Calculated properties

compound; system; theory; remark; binding energy Eb of the cobalt 2p3/2 level with respect to the Fermi energy after calibration to one experimental line [eV]
adsorbate-free Co (0001) facet; "surface Co atom (bonded to H and 9 Co; level with the adsorbate-free surface's top heavy atom; one of 3 alike) beside reacted HBr (split into Br (on Co) and H (on Co)), at a coverage of 1.19/nm²"; r2SCAN ΔSCF on r2SCAN+rVV10 geometries; "its calibration, in a metal, may not carry over; other products may be lower; about the mean of a spin-split line"; 778.31
CoSi2(111) (bare, Si-Co-Si termination); "surface Co atom (bonded to 7 Si, and to S of the adsorbate; 0.3 Å below the adsorbate-free surface's top heavy atom) beside intact adsorbed MeSH, at a coverage of 0.91/nm²"; r2SCAN ΔSCF on r2SCAN+rVV10 geometries; "its lab check passed, but had no case like this; its calibration, in a metal, may not carry over"; 778.40